Calculated properties

We ran r2SCAN+D3(BJ) on Sb6WO12 in R-3 and found that its mean high-frequency relative permittivity is 4.983, its isotropically averaged refractive index n(λ → ∞) is 2.232 and its birefringence (n_e − n_o) is 0.131.
We ran r2SCAN-L on damiaoite (PtIn2) ((111) plane strained biaxially by +2.4%) and found that its electronic DOS in a window of about ±0.2 eV centered on the Fermi energy is 0.399 states/eV per atom, its average v_F is 10.86 10⁵ m/s and its average in-plane stress (σ_xx + σ_yy)/2 (tensile > 0) is 2.643 GPa.
We ran WC on MgZnGeO4 in Imma and found that its average electron effective mass is 0.26 m₀.
When Sc6GaN7 in R-3 is calculated with GGA-PBEsol, the isotropically averaged refractive index n(λ → ∞) is 3.309.
When Cr2Ni in Fmmm (cell parameters taken from Nb2Ni) is calculated with HSEsol, the computed energy gap is 0.00 eV.
We ran r2SCANh on ordered Zn0.25Hg0.75Te0.25Se0.75 in Cm and found that its computed energy gap is 0.36 eV.
When ordered In0.2Ga0.8P0.6As0.4 in R3m is calculated with HSE, the formation energy is -0.44 eV per atom.
We ran WC on ordered Mg0.5Cd0.5Se0.5Te0.5 in R3m (at p = 3 GPa) and found that its mean atomic volume is 28.3 Å^3/atom.